{"formula": "reaction Al(N(CH3)2)2(dmap)* → Al(N(CH3)2)(dmap)* + N(CH3)2* on Al-terminated NiAl(100)", "case": "dmap: 1-dimethylamino-2-propoxide", "xc": "rev-vdW-DF2", "breaking Al-N bond distance at the TS [Å]": 2.47, "ν_imag of the transition state (magnitude, slab frozen) [cm⁻¹]": 155, "Bader charge on the adsorbate in the transition state (net) [e]": -1.67, "ΔZPE‡ (forward) [eV]": 0.01}
{"formula": "the reaction AlH3(N(CH3)3)* → AlH3* + N(CH3)3* on Ru(0001) precovered with 3.1 Me-amd per nm²", "case": "1.59 nm² cell, Me-amd: N,N'-dimethylacetamidinate", "xc": "rev-vdW-DF2", "remark": "the barrier may be too high, as the path starts above the reactants' lowest state", "breaking Al-N bond distance at the TS [Å]": 2.53, "ν_imag of the transition state (magnitude, slab frozen) [cm⁻¹]": 43, "Bader charge on the adsorbate in the transition state (net) [e]": 0.37, "ΔZPE‡ (forward) [eV]": -0.04}